r2SCAN+rVV10 run on La6SiAs2Se3 (space group No. 12) finished: states at the Fermi level per eV per atom of its element (La 5d) = 0.50, states at the Fermi level per eV per atom of its element (La 4f) = 0.074, states at the Fermi level per eV per atom of its element (Si 3p) = 0.13, states at the Fermi level per eV per atom of its element (As 4s) = 0.001, states at the Fermi level per eV per atom of its element (As 4p) = 0.063, states at the Fermi level per eV per atom of its element (Se 4p) = 0.052
r2SCAN+U run on Li7MoO6 (space group No. 1) finished: electron density of states mass = 5.3 m_e, effective density of conduction states at 300 K = 3.1e+20 per cm³, distance to the next conduction band of its spin = 0.07 eV, distance to the conduction bottom of the other spin = 0.55 eV, hole mass = 7.1 m_e, hole density of states mass = 9.4 m_e
r2SCAN run on Ba2Au4Zn3Ga (space group No. 115) finished: shear modulus = 14.5 GPa, Young's modulus = 40.7 GPa, Poisson ratio = 0.40, density = 9.72 g/cm³, hydrostatic bulk modulus = 66.0 GPa, universal anisotropy index = 4.9
r2SCAN run on La2In2Ge (space group No. 63) finished: field gradient Vzz (Ge) = -6.08 ×10²¹ V/m², field gradient's asymmetry (Ge) = 0.37, quadrupole coupling size (Ge) = 28.8 MHz, highest NQR line (Ge) = 4.75 MHz
r2SCAN+rVV10 run on RbPtUSe3 (space group Cmcm) finished: field gradient Vzz (Rb) = 2.47 ×10²¹ V/m², field gradient's asymmetry (Rb) = 0.27, quadrupole coupling size (Rb) = 7.97 MHz, highest NQR line (Rb) = 4.04 MHz
r2SCAN run on BaPd5Ga2 (space group No. 71) finished: interband ε2 (3 eV) = 12, interband ε2 (5 eV) = 4.0
r2SCAN+rVV10 run on C3H9NOSi (space group P21/c) finished: distance to the next valence band = 0.00 eV
r2SCAN run on Ca8LaPt6 (space group R-3) finished: field gradient Vzz (La) = 5.33 ×10²¹ V/m², field gradient's asymmetry (La) = 0.00, quadrupole coupling size (La) = 26.5 MHz, highest NQR line (La) = 5.69 MHz
r2SCAN+rVV10 run on Ba6P2NF3 (space group C2/m) finished: elastic constant (C46) = -6.2 GPa
r2SCAN run on Sc2Zn16In (space group R3m) finished: interband ε2 (0.5 eV) = 70, interband ε2 (0.75 eV) = 61, interband ε2 (1 eV) = 42, interband ε2 (1.25 eV) = 34, interband ε2 (1.5 eV) = 35, interband ε2 (2 eV) = 32
r2SCAN run on Zr4Ru7As6 (space group No. 229) finished: colour CIELAB (L*) = 77, colour CIELAB (a*) = -4, colour CIELAB (b*) = -2, colour CIELAB (C*) = 4
r2SCAN run on WFeRh2 (space group No. 139) finished: nearest neighbours (Fe–Rh) = 2.68 Å, nearest neighbours (W–Rh) = 2.68 Å
r2SCAN+rVV10 run on CsTlTiTe3 (space group No. 15) finished: energy above hull = 51 meV/atom, cohesive energy = 3.41 eV/atom, density = 5.62 g/cm³, formation energy with spin-orbit coupling = -0.796 eV/atom
r2SCAN+rVV10 run on Ca2SnBr6 (space group R-3m) finished: mean Bader basin volume (Ca) = 13.8 Å³, mean Bader basin volume (Sn) = 23.2 Å³, mean Bader basin volume (Br) = 40.2 Å³
r2SCAN+rVV10 run on K2Ce3S6 (space group No. 12) finished: nearest neighbours (Ce–S) = 2.79 Å, nearest neighbours (K–S) = 3.23 Å
r2SCAN+rVV10 run on CsIrHBr6 (space group No. 1) finished: mean electron effective mass = 7.30 electron masses
r2SCAN run on Rb2PdF6 (space group No. 186) finished: electron mass (in the ab plane) = 6.0 m_e
HSE06 run on CsAu3S2 (space group No. 164) finished: theoretical least direct gap = 2.70 eV, theoretical band gap with spin-orbit coupling = 2.40 eV, theoretical least direct gap with spin-orbit coupling = 2.40 eV
r2SCAN run on Ta7Ir6 (space group No. 166) finished: volume = 16.4 Å³ per atom
r2SCAN run on Y7Al2Te2 (space group No. 44) finished: net magnetic moment = 0.00 μB per atom
r2SCAN+rVV10 shifted to the HSE06 gap run on 2H-TaSe2 (space group P63/mmc) finished: theoretical onset above band gap = 0.10 eV, onset of direct absorption at 10 per μm = 0.71 eV, direct absorption at 589 nm = 11 per μm, efficiency of an ideal solar cell 0.5 μm thick by direct absorption = 12.7 %
r2SCAN+rVV10 run on ZrIBr2 (space group Ama2) finished: nearest neighbours (Zr–Br) = 2.70 Å, nearest neighbours (Zr–I) = 2.90 Å
r2SCAN+rVV10 run on C14H19NO3S (space group No. 2) finished: mean Bader basin volume (C) = 9.0 Å³, mean Bader basin volume (H) = 6.2 Å³, mean Bader basin volume (O) = 16.9 Å³, mean Bader basin volume (N) = 11.2 Å³, mean Bader basin volume (S) = 5.5 Å³
r2SCAN+rVV10 run on Rb3Ac2PuSe6 (space group No. 12) finished: formation energy = -2.00 eV per atom